Task: estimate the DFT (PBEsol) result for Zr5N6 (R-3m).
Answer: E_f -1.7 eV per atom

Task: estimate the r2SCAN meta-GGA result for a Hf3Sb2(001) slab (I4/mmm).
Answer: electron work function 4.8 eV

Task: estimate the HSE06 hybrid DFT result for Sc3AlO6 (R-3).
Answer: calculated direct gap Eg^dir 6.36 eV

Q: What does r2SCAN meta-GGA give for a neutral magnesium-site vacancy in Mg4Ir7Si6 (Im-3m) (under magnesium-rich conditions)?
A: The E_f is 2.9 eV.

Q: What does HSE06 hybrid DFT give for LiCuSiS3 (P4_2/mnm)?
A: The calculated electronic band gap is 3.2 eV.

Task: estimate the HSE06+D3 result for GeAsS3F (C2/m).
Answer: atomic volume 22 Å³/atom

Q: What does r2SCAN meta-GGA give for a Nb6Tc7Al(10-10) slab (R-3)?
A: The surface energy is 2.9 J/m^2.

Task: estimate the r2SCAN+D4 result for Bi2Se (P-3m1).
Answer: E_f -0.2 eV per atom

Q: What does DFT (PBEsol) give for rutile-type CrO2?
A: The magnetic moment per atom is 0.7 Bohr magnetons per atom.
Measurements on it find a saturation moment per atom of 0.667 μB (rutile).

Task: estimate the DD-RSH-CAM with spin-orbit coupling result for Lu2Sc2O4(OH)2Se (R-3m).
Answer: calculated difference between the lowest direct and fundamental band gaps (E_dir − Eg) in DD-RSH-CAM 0.00 eV

Task: estimate the r2SCAN meta-GGA result for TiCuGe (Pnma).
Answer: magnetic moment per atom 0.0 Bohr magnetons per atom

Task: estimate the r2SCAN meta-GGA result for RbAg2Se2 (Cm).
Answer: calculated direct gap Eg^dir 0.58 eV

Q: What does r2SCAN+U give for Ni2MoO6 (Pbcn)?
A: The bulk modulus is 194 GPa.

Task: estimate the r2SCAN meta-GGA result for CsNaTeOF6 (Cmc2_1).
Answer: self-trapping energy of the electron polaron 1.60 eV, separation between the self-trapped electron level and the bottom of the conduction band 3.67 eV and small electron polaron binding energy on a metal or metalloid site 1.60 eV

Task: estimate the r2SCAN meta-GGA result for an Y12Nb3MoO27N(001) slab (P1).
Answer: surface energy 1.1 J/m^2

Q: What does DFT (PBEsol) give for Pd5CuSn2 (Pbam)?
A: The E_f is -0.5 eV per atom.

Q: What does r2SCAN meta-GGA give for V2B2C (R-3m)?
A: The atomic volume is 8 Å³/atom.

Task: estimate the r2SCAN meta-GGA result for a LaNiO3(11-20) slab (R-3c).
Answer: electron work function 5.7 eV

Q: What does r2SCAN, against HSE06's band edges give for N on O's site in LaMoO5 (P21/c)?
A: The EC − ED is 2.35 eV, the ionisation energy of the defect's deepest level with respect to the closer band edge is 1.49 eV, the acceptor level position above Ev is 2.24 eV, the defect capture barrier Eb (classical) is 0.08 eV and the photon energy at the acceptor emission maximum is 0.69 eV.

Task: estimate the r2SCAN+U result for LaCu2O4 (C2/c).
Answer: shear modulus 52 GPa and elastic modulus (E) 141 GPa

Task: estimate the r2SCAN meta-GGA result for a TiW4C5(071) slab (Amm2).
Answer: surface energy 3.2 J/m^2

Q: What does r2SCAN meta-GGA give for a pyrochlore Gd2Hf2O7(211) slab (against: SiC) (remark: a learned potential puts a cut that couldn't be used 0.49 J/m² lower)?
A: The semilocal IP is 5.90 eV and the semilocal EA is 1.94 eV.

Q: What does DFT (PBEsol) give for a KPtGa6(100) slab (P4/mmm)?
A: The surface energy is 0.8 J/m^2.

Q: What does r2SCAN meta-GGA give for Ir2Nb4N3 (R3m)?
A: The E_f is -0.9 eV per atom.

Q: What does r2SCAN meta-GGA give for a Nb3MoBS4(110) slab (I4/mcm)?
A: The surface energy is 0.0 J/m^2.

Task: estimate the r2SCAN meta-GGA result for BaSiS3 (Pnma).
Answer: magnetic moment per atom 0.0 Bohr magnetons per atom

Task: estimate the r2SCAN+rVV10 result for a Sn3Te(210) slab (P4/mmm).
Answer: electron work function 4.2 eV

Q: What does r2SCAN+rVV10 give for PbSnTa2S4 (R3m)?
A: The E_f is -0.9 eV per atom.

Task: estimate the r2SCAN+rVV10 result for Pb7SnTe8 (Fm-3m).
Answer: calculated electronic band gap 0.6 eV

Task: estimate the HSE06 hybrid DFT result for BiBeB3O7 (Pc).
Answer: E_f -2.3 eV per atom

Task: estimate the r2SCAN meta-GGA result for the (110) surface of Heusler Ru2HfSn (Fm-3m).
Answer: electron work function 4.2 eV

Task: estimate the r2SCAN meta-GGA result for Na2GaAlS4 (I-42m).
Answer: E_f -1.2 eV per atom